r2SCAN+rVV10//rev-vdW-DF2 run on the reaction HCHO* → HCO* + H* on Ru(0001) precovered with 1.3 hfac per nm², 1.59 nm² cell, hfac: hexafluoroacetylacetonate (remark: the same calculation in rev-vdW-DF2 missed its lab check on clean surfaces' barriers) finished: intrinsic activation energy of the surface step, from the adsorbed reactant = 0.10 eV, reverse activation energy relative to the separately adsorbed products = 0.54 eV
rev-vdW-DF2 run on H transfer from adsorbed CH3N(CH2)CHC(CH2)O to the Ni/Si-terminated NiSi(010) surface (unit cell with b < a < c) to give CH3N(CH)CHC(CH2)O* and H* (remark: this method missed its lab check) finished: intrinsic activation energy of the surface step, from the adsorbed reactant = 1.30 eV
RPBE//rev-vdW-DF2 run on the reaction HfHCpCl* → HfCpCl* + H* on Hf/N-terminated HfN(100) finished: intrinsic activation energy of the surface step, from the adsorbed reactant = 1.00 eV
RPBE//rev-vdW-DF2 run on CH3CH2C* → CH3CHC* + H* step on the (101) face of Al/Cu-terminated θ-CuAl2 finished: intrinsic activation energy of the surface step, from the adsorbed reactant = 1.15 eV
RPBE//rev-vdW-DF2 run on cyclo[C(CH3)CH(O)CHCHCH]* → cyclo[C(CH3)CH(O)CHCCH]* + H* on Ir(100) finished: intrinsic activation energy of the surface step, from the adsorbed reactant = 0.92 eV
optB88-vdW//rev-vdW-DF2 run on cyclo[CCHCHCHCH]* -> CHCHCHCHC* on Al/Ru-terminated RuAl(110) (remark: the same calculation in rev-vdW-DF2 missed its lab check) finished: intrinsic activation energy of the surface step, from the adsorbed reactant = 0.58 eV
optB88-vdW//rev-vdW-DF2 run on reaction Rh(cod)(Cp)* → Rh(Cp)* + cod* on Rh(211) precovered with 1.1 (Cp) per nm², 1.78 nm² cell, cod: 1,5-cyclooctadiene (remark: the same calculation in rev-vdW-DF2 missed its lab check on clean surfaces' barriers; an adsorbate's ring lies on the surface, and has nearly left its metal; DFT didn't follow the whole path) finished: intrinsic activation energy of the surface step, from the adsorbed reactant = 0.45 eV
rev-vdW-DF2 run on elementary step CH2C(CH)O* → CH2C(C)O* + H* on the Al/Cu-terminated η2-CuAl(001) surface, with cell axes ordered b < c < a (remark: this method missed its lab check) finished: intrinsic activation energy of the surface step, from the adsorbed reactant = 1.42 eV
rev-vdW-DF2 run on formation of HCO* and H* from HCHO* on the Mo(110) slab with EtCp preadsorbed at a surface density of 2.3 nm⁻², periodic surface cell of 1.75 square nanometres (remark: this method missed its lab check on clean surfaces' barriers) finished: intrinsic activation energy of the surface step, from the adsorbed reactant = 0.68 eV, reverse activation energy relative to the separately adsorbed products = 1.00 eV
rev-vdW-DF2 run on the reaction AlH(Me-amd)* → AlH* + Me-amd* on Al-terminated NiAl(100), Me-amd: N,N'-dimethylacetamidinate (remark: this method missed its lab check) finished: intrinsic activation energy of the surface step, from the adsorbed reactant = 0.66 eV
optB88-vdW//rev-vdW-DF2 run on reaction SiH3N(CH3)2* → N(CH3)2* + SiH3* on Si-terminated IrSi(011) (axes b < a < c) precovered with 3.8 N(CH3)2 per nm², periodic surface cell of 1.57 square nanometres (remark: the same calculation in rev-vdW-DF2 missed its lab check on clean surfaces' barriers; the layer rearranges into a higher form than its reference, and a lower one may exist; it may split as it lands; only an estimate, as no saddle converged) finished: intrinsic activation energy of the surface step, from the adsorbed reactant = 0.42 eV
RPBE//rev-vdW-DF2 run on reaction Ti(NH3)CpCl2* → Ti(NH3)CpCl* + Cl* on N/Ti-terminated TiN(100) finished: intrinsic activation energy of the surface step, from the adsorbed reactant = 0.14 eV